Computed values

## Cu4Sn intermetallic [#87]
DFT (PBEsol) results
average DOS within approximately ±0.4 eV of the Fermi level: 0.262 states/eV per atom
maximum phonon frequency at Γ (simulation cell): 210.4 cm-1

## GaAl6N3As4 [#160]
HLE17 results
average DOS within approximately ±0.4 eV of the Fermi level: 0.071 states/eV per atom

## Sc4Zn3CdSn4 intermetallic [#44]
r2SCAN+D3(BJ) results
average DOS within approximately ±0.4 eV of the Fermi level: 0.394 states/eV per atom

## Au3In intermetallic [#221]
SCAN results
average DOS within approximately ±0.4 eV of the Fermi level: 0.319 states/eV per atom

## Pt3Au6ZnHg2 intermetallic [#35]
r2SCAN+D3(BJ) results
average DOS within approximately ±0.4 eV of the Fermi level: 0.295 states/eV per atom
ΔH_mix relative to PtAu2Zn (P4mm) and PtAu2Hg (P4mm): 16.46 meV/atom

## SnSi13 (tin silicide) [#160], lattice parameters set to GeSi13 values
DFT (PBEsol) results
average DOS within approximately ±0.4 eV of the Fermi level: 0.093 states/eV per atom

## MoAu5 intermetallic [#10]
HSE06 hybrid DFT results
average DOS within approximately ±0.4 eV of the Fermi level: 0.331 states/eV per atom
spin polarisation near the Fermi level: -7.27 %
largest atomic spin magnetic moment: 2.980 Bohr magnetons

## Ba2SrMgAg2 [I4/mmm]
r2SCAN meta-GGA results
average DOS within approximately ±0.4 eV of the Fermi level: 0.817 states/eV per atom
maximum phonon frequency at Γ (simulation cell): 153.8 cm-1
ΔH_mix relative to Ba3MgAg2 (P4/mmm) and Sr3MgAg2 (P4/mmm): -1.698 meV/atom